First-principles data

According to vdW-DF2, Mo2VPtSe8 [P2/m, No. 10] (pressurized to 2 GPa) (remark: doubtful: the average over energy may be far from the value at the Fermi level itself, and can even change the other way) has a density of states N(E) averaged over approximately E$_{F}$ ± 0.4 eV of 0.694 states/eV per atom.
According to HSE06, RuW3Ni2Cu2Al8 [Fmmm] has a density of states N(E) averaged over approximately E$_{F}$ ± 0.4 eV of 0.353 states/eV per atom, a polycrystalline shear modulus in the Voigt-Reuss-Hill approximation of 71.74 GPa, an aggregate Young's modulus Y (VRH) of 188.1 GPa, a Hill-averaged Poisson ratio of 0.311, a v$_{L}$ (polycrystal) of 5.569 km/s and a v$_{t}$ (polycrystal) of 2.917 km/s.